## an O vacancy near the interface of monoclinic HfO2(001) on amorphous SiO2, 5.9 Å into the monoclinic HfO2 from interface 1, total charge 0, reaction: among the atoms of the O vacancy + H2, a step that breaks Hf-H, Hf-H and Hf-H and forms Hf-H and Hf-H
r2SCAN results
remark: one path at one site in one model; a more direct path may be much lower; not checked against measurements
forward energy barrier: 0.25 eV
energy of the transition state relative to the final state: 0.15 eV

## N DB with three Ga back bonds near the SiO2/Al0.25Ga0.75N interfaces on the polar faces, 0.9 Å into the Al0.25Ga0.75N from interface 2, the N face, (000-1), of Al0.25Ga0.75N against SiO2, total charge 0, reaction: N• + H2 → N-H + H
HSE06 results
remark: one path at one site in one model; a route with other bond changes is lower; a higher saddle may be missing; not checked against measurements
forward energy barrier: 1.09 eV
energy of the transition state relative to the final state: 1.51 eV

## regular Al–O bond near the interface between amorphous In3GaZn2O8 and amorphous Al2O3 on top of it, 0.1 Å into the amorphous In3GaZn2O8 from interface 1, total charge 0, reaction: Al-O + H2 → Al-H + H-O
RPBE results
remark: one path at one site in one model; not checked against measurements
forward energy barrier: 1.87 eV
energy of the transition state relative to the final state: 1.01 eV
reaction energy, ΔE: 0.86 eV

## a Si dangling bond (backed by three Si) near the interface of SiO2 on Si0.75Ge0.25(001) strained to Si, 0.8 Å into the Si0.75Ge0.25 from interface 2, total charge 0, reaction: Si-H + H2O → Si-OH + H2
r2SCAN results
remark: one path at one site in one model; not checked against measurements
forward energy barrier: 1.22 eV
energy of the transition state relative to the final state: 1.42 eV
reaction energy, ΔE: -0.19 eV

## •C≡Si_3 centre near the polar-face 4H-SiC/SiO2 interface, 0.8 Å into the 4H-SiC from interface 2, the C face, (000-1), of 4H-SiC against SiO2, total charge 0, reaction: C• + H2O → C-OH + H
r2SCAN+rVV10 results
remark: one path at one site in one model; not checked against measurements
forward energy barrier: 2.32 eV
energy of the transition state relative to the final state: 0.70 eV
reaction energy, ΔE: 1.62 eV

## host-network oxygen near the interface of a-InGaZnO4 covered by a-HfO2, 3.3 Å into the amorphous HfO2 from interface 2, total charge +1, reaction: O-H → H on another O, sought towards the channel's middle
HISS results
remark: one path at one site in one model; the reactants have a lower arrangement; not checked against measurements
forward energy barrier: 0.12 eV

## GeO2/Ge(001) interface with a nearby oxygen vacancy, 5.1 Å into the amorphous GeO2 from interface 2, total charge 0, reaction: Ge-Ge + H2 → Ge-H + H-Ge
HISS results
remark: one path at one site in one model; may include a change elsewhere in the stack; not checked against measurements
forward energy barrier: 1.64 eV
energy of the transition state relative to the final state: 2.92 eV
reaction energy, ΔE: -1.28 eV

## N(Si)2(Al) dangling-bond defect near the interfaces of Si3N4 with the polar faces of Al0.25Ga0.75N, 1.2 Å into the amorphous Si3N4 from interface 1, the metal face, (0001), of Al0.25Ga0.75N against Si3N4, total charge 0, reaction: N-H + H′2 → N-H′ + HH′
r2SCAN results
remark: one path at one site in one model; an end point may not be fully relaxed; more than one step, with one saddle converged; not checked against measurements
forward energy barrier: 1.21 eV

## an O vacancy near the interface of amorphous HfO2 on amorphous InGaZn4O7, 2.0 Å into the amorphous InGaZn4O7 from interface 2, total charge +1, reaction: H in the O vacancy → the vacancy + H on a nearby anion
r2SCAN results
remark: one path at one site in one model; may include a change elsewhere in the stack; not checked against measurements
forward energy barrier: 1.83 eV
energy of the transition state relative to the final state: 1.50 eV
reaction energy, ΔE: 0.33 eV

## Si2=N• dangling bond near the Si4O5N2/Si(001) interface, 4.6 Å into the amorphous Si4O5N2 from interface 2, total charge 0, reaction: N-H + H′2 → N-H′ + HH′
r2SCAN results
remark: one path at one site in one model; the reactants have a lower arrangement; not checked against measurements
forward energy barrier: 3.07 eV
reaction energy, ΔE: 0.00 eV

## Si dangling bond (back-bonded to two Ge and one O) near the HfO2/SiO2/Si0.75Ge0.25(001) interface with Si0.75Ge0.25 strained to Si, 0.4 Å into the Si0.75Ge0.25 from interface 4, the lower (001) face of Si0.75Ge0.25 against SiO2, total charge 0, reaction: Si-H + H′2 → Si-H′ + HH′
r2SCAN results
remark: one path at one site in one model; the reactants have a lower arrangement; the same calculation in HSE06 missed its lab check
forward energy barrier: 1.66 eV
reaction energy, ΔE: -0.68 eV

## a Si dangling bond (backed by two O and one Si) near the interface of SiO2 on Si(001) (model 2), 0.9 Å into the amorphous SiO2 from interface 1, total charge 0, reaction: Si-H + HCl → Si-Cl + H2
HISS results
remark: one path at one site in one model; not checked against measurements
forward energy barrier: 1.70 eV
energy of the transition state relative to the final state: 1.58 eV
reaction energy, ΔE: 0.11 eV

## an O vacancy near the interface of amorphous Al2O3 on amorphous InGaZnO4, 5.1 Å into the amorphous Al2O3 from interface 2, total charge +1, reaction: H in the O vacancy → the vacancy + H on a nearby anion
r2SCAN results
remark: one path at one site in one model; not checked against measurements
forward energy barrier: 2.02 eV
energy of the transition state relative to the final state: 0.38 eV
reaction energy, ΔE: 1.63 eV

## a Si dangling bond (backed by two Si and one O) near the interface of HfO2/SiO2 on Si(001), 0.5 Å into the Si from interface 4, the lower (001) face of Si against SiO2, total charge 0, reaction: Si-H → bare Si + H in a nearby bond
HISS results
remark: one path at one site in one model; the bonds that change differ from those named; the same calculation in HSE06 missed its lab check
forward energy barrier: 3.13 eV
energy of the transition state relative to the final state: 1.07 eV
reaction energy, ΔE: 2.06 eV

## host-network oxygen near the interface of a-InGa3Zn2O8 covered by a-Al2O3, 0.3 Å into the amorphous InGa3Zn2O8 from interface 1, total charge +1, reaction: O-H → H on another O, sought towards the channel's middle
r2SCAN results
remark: one path at one site in one model; not checked against measurements
forward energy barrier: 0.34 eV
energy of the transition state relative to the final state: 0.68 eV
reaction energy, ΔE: -0.34 eV

## a regular O atom near the interface of amorphous Al2O3 on β-Ga2O3(-201), 3.4 Å into the amorphous Al2O3 from interface 2, total charge +1, reaction: O-H → H on another O, sought towards the channel's middle
HISS results
remark: one path at one site in one model; not checked against measurements
forward energy barrier: 0.69 eV

## regular Al-O bond near the interface of Al2O3 on Ga-terminated GaAs(001), 1.2 Å into the amorphous Al2O3 from interface 1, the upper cation-terminated (001) face of GaAs against Al2O3, total charge 0, reaction: Al-O + HF → Al-F + H-O
HISS results
remark: one path at one site in one model; the bonds that change differ from those named; may include a change elsewhere in the stack; the start is hardly a minimum; not checked against measurements
forward energy barrier: 0.02 eV
reaction energy, ΔE: -1.76 eV

## N DB with three Ga back bonds near the Si3N4/GaN interfaces on the polar faces, 1.0 Å into the GaN from interface 2, the N face, (000-1), of GaN against Si3N4, total charge +1, reaction: N-H + H on an anion → bare N + H2
HISS results
remark: one path at one site in one model; the bonds that change differ from those named; the H2 is bound to the site; a doubtful saddle; no saddle lies above both ends; more than one step, with one saddle converged; the path dips below its start; a lower spin state wasn't relaxed; not checked against measurements
forward energy barrier: 5.05 eV

## Si DB backed by three O atoms near the Si0.5Ge0.5(001)/SiO2 interface, Si0.5Ge0.5 strained to Si, 3.6 Å into the amorphous SiO2 from interface 2, total charge 0, reaction: Si• + HF → Si-F + H
LC-ωPBE results
remark: one path at one site in one model; the released atom ends up bonded, not free; not checked against measurements
forward energy barrier: 1.09 eV

## an O vacancy near the interface of Al2O3 on GaN(0001), 1.1 Å into the amorphous Al2O3 from interface 2, the N face, (000-1), of GaN against Al2O3, total charge 0, reaction: among the atoms of the O vacancy + H2, a step that breaks O-Al, Al-O, Al-Al, Al-H and O-H and forms Al-O, Al-H, Al-H, Al-O, Al-H, Al-O and Al-H
HISS results
remark: one path at one site in one model; a more direct path may be much lower; the start differs between HSE06 and r2SCAN; not checked against measurements
forward energy barrier: 0.72 eV

## an O vacancy near the interface of amorphous HfO2 on amorphous In3GaZn2O8, 0.5 Å into the amorphous In3GaZn2O8 from interface 1, total charge +2, reaction: H in the O vacancy + H on a nearby anion → the vacancy + H2
HISS results
remark: one path at one site in one model; the reactants have a lower arrangement; not checked against measurements
forward energy barrier: 0.98 eV
reaction energy, ΔE: 0.80 eV

## an O vacancy near the interface of amorphous La2O3 on amorphous SiO2, 1.8 Å into the amorphous La2O3 from interface 1, total charge +1, reaction: H in the O vacancy → the vacancy + H on a nearby anion
HSE06 results
remark: one path at one site in one model; not checked against measurements
forward energy barrier: 2.49 eV
energy of the transition state relative to the final state: 0.42 eV
reaction energy, ΔE: 2.07 eV

## a regular Si-O bond near the interface of amorphous SiO2 on amorphous InGaZnO4 (model 2), 2.1 Å into the amorphous SiO2 from interface 1, total charge 0, reaction: Si-O + H2O → Si-OH + H-O
RPBE results
remark: one path at one site in one model; may include a change elsewhere in the stack; not checked against measurements
forward energy barrier: 1.47 eV
energy of the transition state relative to the final state: 1.02 eV
reaction energy, ΔE: 0.44 eV

## Ga dangling bond with two As and one O back-bond near the Al2O3/cation-terminated In0.5Ga0.5As(001) interface, 0.5 Å into the In0.5Ga0.5As from interface 2, the lower cation-terminated (001) face of In0.5Ga0.5As against Al2O3, total charge +1, reaction: Ga-H + H in a bond of the channel → bare Ga + H2
HISS results
remark: one path at one site in one model; the bonds that change differ from those named; not checked against measurements
forward energy barrier: 0.98 eV
energy of the transition state relative to the final state: 0.98 eV
reaction energy, ΔE: 0.00 eV